Task: estimate the r2SCAN result for CoPtCuGa in No. 216.
Answer: sizes of spin moments (with spin-orbit coupling, Co) 1.66 μB

Task: estimate the r2SCAN+U result for MnZrV$_2$O$_6$ in No. 1.
Answer: electrons per atom (filled shells, O 2p) 5.0 and band centre from the valence band top (filled shells, O 2p) -4.43 eV